{"formula": "Na3LiPd2C8", "sg": "Pm", "xc": "HSE06", "electronic permittivity": 4.12, "lowest optical vibration at Γ [cm⁻¹]": -59, "highest vibration at Γ, with the longitudinal shift [cm⁻¹]": 2057}
{"formula": "KCdAs", "sg": "Pbca", "case": "(010) surface", "xc": "r2SCAN", "ionization potential [eV]": 3.06}
{"formula": "Sr4La4BeAl5HfReO24", "sg": "Cm", "xc": "r2SCAN", "net magnetic moment [μB per atom]": 0.00}
{"formula": "MgSiN2", "sg": "Pna21", "case": "(100) surface", "xc": "r2SCAN", "surface energy [J/m²]": 1.89}
{"formula": "In2PS", "sg": "I4_1/amd, tetragonal", "xc": "r2SCAN", "formation energy [eV per atom]": -0.42}
{"formula": "Ti4N5", "sg": "I4/m", "case": "(100) surface", "xc": "r2SCAN", "surface energy [J/m²]": 1.47}
{"formula": "BaBeGe", "sg": "P63/mmc", "xc": "PBEsol", "shear modulus [GPa]": 34, "Young's modulus [GPa]": 82}
{"formula": "Zr7Ca2O16", "sg": "P-1, triclinic", "xc": "r2SCAN", "density [g/cm³]": 5.18, "energy above competing phases [meV/atom]": 63, "cohesive energy [eV/atom]": 7.20}